trigonal As<sub>2</sub>Br<sub>2</sub>O<sub>6</sub>Ti (P-3); SevenNet-0+D3(BJ) (machine-learned potential); G<sub>H</sub>: 26.55 GPa; Young's modulus (Voigt–Reuss–Hill average): 67.05 GPa; stiffness matrix element C11: 95.08 GPa; stiffness matrix element C12: 22.97 GPa; stiffness matrix element C13: 32.52 GPa; stiffness matrix element C33: 62.45 GPa
orthorhombic AlVW (Cmcm); PET-OMat-S (machine-learned potential); G<sub>H</sub>: 60.20 GPa; Young's modulus (Voigt–Reuss–Hill average): 162.8 GPa; polycrystalline Poisson's ratio ν (Hill average): 0.352; aggregate compressional wave velocity V<sub>P</sub>: 5.197 km s⁻¹; aggregate shear-wave velocity V<sub>S</sub>: 2.480 km s⁻¹; Θ<sub>D</sub> (elastic): 338.2 K
monoclinic Ag<sub>2</sub>CdGeS<sub>2</sub>Te<sub>2</sub> (C2); MACE-MPA-0 (machine-learned potential); G<sub>H</sub>: 11.91 GPa; Young's modulus (Voigt–Reuss–Hill average): 32.43 GPa; frequency of the highest optical mode at Γ in the computed cell: 295.9 cm-1; polycrystalline Poisson's ratio ν (Hill average): 0.361; aggregate compressional wave velocity V<sub>P</sub>: 3.221 km s⁻¹; aggregate shear-wave velocity V<sub>S</sub>: 1.501 km s⁻¹
hexagonal GeLiSb (P6<sub>3</sub>mc); MACE-MPA-0 (machine-learned potential); G<sub>H</sub>: 11.00 GPa; Young's modulus (Voigt–Reuss–Hill average): 29.32 GPa; stiffness matrix element C11: 57.18 GPa; stiffness matrix element C12: 24.07 GPa; stiffness matrix element C13: 19.87 GPa; stiffness matrix element C33: 32.68 GPa
tetragonal Mg<sub>2</sub>Rh (I4/mcm); SevenNet-l3i5 (machine-learned potential); G<sub>H</sub>: 21.76 GPa; Young's modulus (Voigt–Reuss–Hill average): 59.18 GPa; stiffness matrix element C11: 98.89 GPa; stiffness matrix element C12: 69.24 GPa; stiffness matrix element C13: 51.70 GPa; stiffness matrix element C33: 93.05 GPa
WNbFe (Imma); HSE (remark: doubtful); G<sub>H</sub>: 78.51 GPa; Young's modulus (Voigt–Reuss–Hill average): 207.7 GPa; polycrystalline Poisson's ratio ν (Hill average): 0.323; aggregate compressional wave velocity V<sub>P</sub>: 5.027 km s⁻¹; aggregate shear-wave velocity V<sub>S</sub>: 2.571 km s⁻¹; Θ<sub>D</sub> (elastic): 343.9 K
trigonal Al<sub>2</sub>CoCuNi (P3m1); EAM (force field); G<sub>H</sub>: 21.00 GPa; Young's modulus (Voigt–Reuss–Hill average): 59.02 GPa; stiffness matrix element C11: 131.5 GPa; stiffness matrix element C12: 104.8 GPa; stiffness matrix element C13: 71.46 GPa; stiffness matrix element C33: 175.6 GPa
cubic ordered NaCaAs<sub>0.25</sub>P<sub>0.75</sub> (P-43m); PET-OMAD-S (machine-learned potential); G<sub>H</sub>: 20.86 GPa; Young's modulus (Voigt–Reuss–Hill average): 52.90 GPa; frequency of the highest optical mode at Γ in the computed cell: 242.1 cm-1; E<sub>mix</sub> (ref. NaCaP and NaCaAs, both F-43m): 1.124 meV/atom; polycrystalline Poisson's ratio ν (Hill average): 0.268; aggregate compressional wave velocity V<sub>P</sub>: 5.389 km s⁻¹
CaNiZnAl2 (I4mm); PET-OMat-S (machine-learned potential); G<sub>H</sub>: 29.65 GPa; Young's modulus (Voigt–Reuss–Hill average): 77.96 GPa; stiffness matrix element C11: 96.94 GPa; stiffness matrix element C12: 52.73 GPa; stiffness matrix element C13: 57.57 GPa; stiffness matrix element C33: 102.7 GPa
monoclinic BiLaNa<sub>2</sub>S<sub>2</sub>Te<sub>2</sub> (P2/m); GGA-PBEsol; G<sub>H</sub>: 19.46 GPa; Young's modulus (Voigt–Reuss–Hill average): 48.68 GPa; frequency of the highest optical mode at Γ in the computed cell: 217.8 cm-1; polycrystalline Poisson's ratio ν (Hill average): 0.251; aggregate compressional wave velocity V<sub>P</sub>: 3.390 km s⁻¹; aggregate shear-wave velocity V<sub>S</sub>: 1.956 km s⁻¹
PdMnO2 (R-3m); GGA-PBEsol (remark: doubtful); G<sub>H</sub>: 75.28 GPa; Young's modulus (Voigt–Reuss–Hill average): 200.3 GPa; stiffness matrix element C11: 270.7 GPa; stiffness matrix element C12: 112.9 GPa; stiffness matrix element C13: 144.9 GPa; stiffness matrix element C33: 513.4 GPa
tetragonal ClCsK<sub>2</sub>O (P4/mbm); SevenNet-l3i5 (machine-learned potential); G<sub>H</sub>: 9.91 GPa; Young's modulus (Voigt–Reuss–Hill average): 24.53 GPa; stiffness matrix element C11: 32.55 GPa; stiffness matrix element C12: 6.45 GPa; stiffness matrix element C13: 6.66 GPa; stiffness matrix element C33: 35.58 GPa